missing aluminum atom on the L12 Zr$_{3}$Al(100) surface terminated by both aluminum and zirconium, surface atoms displaced to the lowest-energy structure found in the as-cut cell | RPBE + transition-state theory with r2SCAN vibrations (remark: the same calculation in r2SCAN missed its lab check on pure metals' adatoms; uses lower magnetic states in which it wasn't relaxed) | log₁₀(D$_{d}$ / cm² s⁻¹) at 300 °C -14.9 | base-10 logarithm of the surface mass-transport coefficient δD in cm³ s⁻¹ at 100 °C, stoichiometric material -44.4 | base-10 logarithm of the surface mass-transport coefficient δD in cm³ s⁻¹ at 300 °C, stoichiometric material -31.9 | base-10 logarithm of the surface mass-transport coefficient δD in cm³ s⁻¹ at 400 °C, stoichiometric material -28.5
charge-compensated La-doped tetragonal ZrO$_{2}$ (P42/nmc) with La on 6.25% of cation sites and vacancies on 1.56% of O sites, lattice-matched to the polar phase's (001) plane under 0% biaxial strain, own minimum-energy orientation, cation disorder from a single Zr$_{30}$La$_{2}$O$_{63}$ SQS | DFT (r2SCAN) (remark: the same calculation in r2SCAN+rVV10 missed its lab check; functionals disagree widely) | mean strain-clamped static permittivity, electronic plus ionic 79.5 | out-of-plane static permittivity at fixed strain, fourfold axis in plane 95.6 | smallest principal component of the clamped static dielectric tensor 20.1 | intermediate principal value of the clamped static dielectric tensor 73.9 | largest eigenvalue of the static dielectric tensor at fixed strain 144.6